| formula | system | theory | remark | result |
|---|---|---|---|---|
| manganese segregated at the Rh(111)∥TiN(001) coincidence interface | substituting on the most compressed Rh site, one solute atom per 1.00 nm², matched at 16:11 surface cells, rotated by 4.3°, TiN strained by 2.4% and -0.8% | r²SCAN | not checked against measurements; an idealized interface, with no sites tried inside the TiN | solute binding energy relative to a substitutional site in bulk Rh, negative if bound -0.11 eV |
| Ru at the Rh(111)/TaN(0001) coincidence interface with N-terminated WC-type TaN | solute coverage 1 atom per 1.00 nm², 16:13 coincidence cell, 13.9° rotation, TaN strained 1.5% and 1.5% | r²SCAN | not checked against measurements; an idealized interface, with no sites tried inside the TaN | min E_seg vs. substitutional solute in bulk Rh (E_seg < 0: segregation favored) -0.11 eV |
| Re at the Σ5 (001) twist boundary in face-centred cubic Rh | A = 0.72 nm² per solute | PBEsol | the same calculation in r2SCAN missed its lab check | min E_seg vs. substitutional solute in bulk Rh (E_seg < 0: segregation favored) -0.15 eV |
| Cu at the coincidence interface between Rh(111) and bilayer graphene | one solute atom per 0.81 nm², matched at 13:16 surface cells, rotated by 13.9°, graphene strained by -1.6% and -1.6% | r2SCAN+rVV10 | not checked against measurements; an idealized interface, with no sites tried inside the graphene | min E_seg vs. substitutional solute in bulk Rh (E_seg < 0: segregation favored) -0.37 eV |